acetylacetone (enol) adsorbed on GaN(10-10), with one NH2 on each top Ga and one H on each top N, coverage 1.01 per nm², reacted: split into C5H7O2 (unbound) and H (on N), 1 O-H bond opened by rev-vdW-DF2//r2SCAN+rVV10 (remark: not checked against measurements; other products may be lower) → reactive adsorption energy from the gas (negative if exothermic) -1.10 eV
CF₂ adsorbed on α-cristobalite SiO₂(101) with 4.9 OCH₃ per nm², coverage 0.61 per nm², reacted: C2H3F2 (with CH3 from the surface, on O) by ωB97M-V//r2SCAN+rVV10 (remark: not checked against measurements; other products may be lower) → reactive adsorption energy from the gas (negative if exothermic) -3.54 eV
phenol adsorbed on bare monoclinic ZrO2(-111), coverage 0.75 per nm², reacted: split into C6H5O (on Zr) and H (on O), 1 O-H bond opened by RPBE-D3//r2SCAN+rVV10 (remark: other products may be lower) → reactive adsorption energy from the gas (negative if exothermic) -1.74 eV
ZrCl4 adsorbed on bare β-Si3N4(10-10), coverage 0.76 per nm², reacted: split into ZrCl2 (on N and Si) and 2 × Cl (on Si), 2 Zr-Cl bonds opened by RPBE-D3//r2SCAN+rVV10 (remark: not checked against measurements; other products may be lower) → reactive adsorption energy from the gas (negative if exothermic) -6.38 eV
acetic acid adsorbed on hydroxylated tetragonal SrTiO3(001), SrO-ended, with 3.3 OH that bridge two Sr and 3.3 lattice OH per nm², coverage 0.83 per nm², reacted: split into C2H3O2 (on Sr) and H (on O), 1 O-H bond opened by rev-vdW-DF2//r2SCAN+rVV10 (remark: not checked against measurements; the real surface's reconstruction is left out; the surface is metastable, as it has a lower form; other products may be lower) → reactive adsorption energy from the gas (negative if exothermic) -1.89 eV
NF3 adsorbed on hydroxylated β-Ga2O3(010), with 5.8 terminal OH and 5.8 bridging OH per nm², coverage 0.73 per nm², reacted: split into NOF (with O from the surface, unbound) and 2 × F (on Ga), 2 F-N bonds opened by RPBE-D3//r2SCAN+rVV10 (remark: not checked against measurements; other products may be lower) → reactive adsorption energy from the gas (negative if exothermic) -4.24 eV
Cl₂ on the bare In₂O₃(111) surface, bixbyite structure, coverage 0.56 per nm², reacted: split into Cl (on O) and Cl (on In), 1 Cl-Cl bond opened by RPBE-D3//r2SCAN+rVV10 (remark: not checked against measurements; other products may be lower) → reactive adsorption energy from the gas (negative if exothermic) -1.60 eV
Ru(C5H5)2 adsorbed on the clean Ru(101̄0) surface, coverage 1.09 per nm², reacted: split into RuC10H9 (on Ru) and H (on Ru), 4 Ru-C and 1 C-H bonds opened by vdW-DF2 (remark: the same calculation in r2SCAN+rVV10 missed its lab check; other products may be lower) → reactive adsorption energy from the gas (negative if exothermic) -2.21 eV
ClF₃ adsorbate on a bare m-HfO₂(001) slab, coverage 0.95 per nm², reacted: split into FCl (on O) and 2 × F (on Hf), 2 Cl-F bonds opened by RPBE-D3//r2SCAN+rVV10 (remark: not checked against measurements; the surface is metastable, as it has a lower form) → reactive adsorption energy from the gas (negative if exothermic) -4.38 eV
HCOOH at the clean hexagonal La₂O₃(0001) surface, coverage 0.83 per nm², reacted: split into CHO2 (on La) and H (on O), 1 O-H bond opened by rev-vdW-DF2//r2SCAN+rVV10 (remark: other products may be lower) → reactive adsorption energy from the gas (negative if exothermic) -1.67 eV
N(SiH3)3/bare Cu(100), coverage 0.99 per nm², reacted: split into Si3NH8 (on Cu) and H (on Cu), 1 Si-H bond opened by rev-vdW-DF2 (remark: the same calculation in r2SCAN+rVV10 missed its lab check; other products may be lower) → reactive adsorption energy from the gas (negative if exothermic) -1.28 eV
GeH₄ on pristine hexagonal wurtzite ZnO(101̄0), coverage 0.75 per nm², reacted: split into GeH3 (on O) and H (on Zn), 1 Ge-H bond opened by ωB97M-V//r2SCAN+rVV10 (remark: not checked against measurements; other products may be lower) → reactive adsorption energy from the gas (negative if exothermic) -0.97 eV
N atom adsorbed on bare IrO₂(110), coverage 0.83 per nm², reacted: NO (with O from the surface, on Ir) by rev-vdW-DF2 (remark: the same calculation in r2SCAN+rVV10 missed its lab check; the thin slab distorts; other products may be lower) → reactive adsorption energy from the gas (negative if exothermic) -4.74 eV
SF₆ adsorbed on the clean GaAs(110) surface, coverage 0.74 per nm², reacted: split into SF3 (unbound) and 3 × F (on Ga), 3 S-F bonds opened by HSE06-D3//r2SCAN+rVV10 (remark: the same calculation in r2SCAN+rVV10 missed its lab check; other products may be lower) → reactive adsorption energy from the gas (negative if exothermic) -2.19 eV
CF₂ on AlN(0001) with 0.75 F per top Al atom, coverage 1.00 per nm², reacted: split into C (on Al and N) and 2 × F (on Al), 2 C-F bonds opened by HSE06-D3//r2SCAN+rVV10 (remark: not checked against measurements; the slab has an unscreened polarization field; other products may be lower) → reactive adsorption energy from the gas (negative if exothermic) -4.46 eV
Sn(NMe2)4 adsorbed on hydroxylated rutile SnO2(110), with 4.7 terminal OH and 4.7 bridging OH per nm², coverage 0.78 per nm², reacted: SnC8H25N4 (with H from the surface, on O) by r2SCAN+rVV10 (remark: not checked against measurements; depends on the slab's thickness; other products may be lower) → reactive adsorption energy from the gas (negative if exothermic) -1.89 eV
HfCp(NMe2)3 adsorbed on bare C54-TiSi2(001), coverage 0.64 per nm², reacted: split into HfC6H18N3 (on Si and Ti) and C5H5 (on Ti), 5 Hf-C bonds opened by optB88-vdW (remark: not checked against measurements; the thin slab distorts; the surface is metastable, as it has a lower form; other products may be lower) → reactive adsorption energy from the gas (negative if exothermic) -2.68 eV
SiH2(NEt2)2 adsorbed on bare TiN(111), ending in Ti, coverage 0.68 per nm², reacted: split into SiC8H20N2 (on Ti) and 2 × H (on Ti), 2 Si-H and 1 C-H bonds opened and 1 Si-H bond formed by vdW-DF2 (remark: the same calculation in r2SCAN+rVV10 missed its lab check; other products may be lower) → reactive adsorption energy from the gas (negative if exothermic) -4.67 eV
EtSH adsorbed on bare Si(111), with adatoms and rest atoms (2×2), coverage 0.65 per nm², reacted: split into C2H5S (on Si) and H (on Si), 1 S-H bond opened by r2SCAN+rVV10 (remark: this method missed its lab check; other products may be lower) → reactive adsorption energy from the gas (negative if exothermic) -2.50 eV
SiHMe3 adsorbed on bare rutile TiO2(110), coverage 0.87 per nm², reacted: split into SiC3H9 (on O) and OH (with O from the surface, unbound), 1 Si-H bond opened by rev-vdW-DF2//r2SCAN+rVV10 (remark: not checked against measurements; electrons probably enter the slab's conduction band, so it's sensitive to the cell and method; depends on the slab's thickness; other products may be lower) → reactive adsorption energy from the gas (negative if exothermic) -1.07 eV
SiH₂I₂ on Si₀.₅Ge₀.₅(100) where every dimer has OH on its Si atom and H on its Ge atom, these alternating sides along the row, coverage 0.82 per nm², reacted: split into SiH2I (on Ge) and I (on Si), 1 I-Si bond opened by RPBE-D3//r2SCAN+rVV10 (remark: not checked against measurements; one random arrangement of the alloy; other products may be lower) → reactive adsorption energy from the gas (negative if exothermic) -0.65 eV
SiH₂Cl₂ on Pt(111) with one fcc-hollow O per four surface Pt atoms in a (2×2) arrangement, coverage 0.94 per nm², reacted: split into SiCl2 (on O and Pt), H (on Pt) and OH (with O from the surface, unbound), 2 Si-H bonds opened by r2SCAN+rVV10 (remark: not checked against measurements; other products may be lower) → reactive adsorption energy from the gas (negative if exothermic) -3.93 eV
acetylacetone (enol) adsorbed on bare diamond(100), with symmetric dimers (2×1), coverage 0.99 per nm², reacted: split into C5H7O2 (on C) and H (on C), 1 O-H bond opened and 1 C-O bond formed by ωB97M-V//r2SCAN+rVV10 (remark: the same calculation in r2SCAN+rVV10 missed its lab check; other products may be lower) → reactive adsorption energy from the gas (negative if exothermic) -6.59 eV
NH₂ adsorption on the pristine WC(0001) slab with W termination, coverage 1.14 per nm², reacted: split into NH (on W) and H (on W), 1 N-H bond opened by r2SCAN+rVV10 (remark: this method missed its lab check; other products may be lower) → reactive adsorption energy from the gas (negative if exothermic) -5.60 eV